Computed values

At the B3LYP-D4/C-PCM with 12 explicit outer waters level, [Fe(NH₃)₄(H₂O)₂]3+ (solvent: water) (total spin 5/2 in an octahedral environment) shows a mean coordination bond length ⟨Fe–NH3⟩ of 2.143 angstrom, a mean bond length ⟨Fe–O_w⟩ of 2.057 angstrom, a number of H-bonds donated by the solute to the outer waters of 12 and a number of hydrogen bonds donated to the solute by outer-shell water molecules of 1.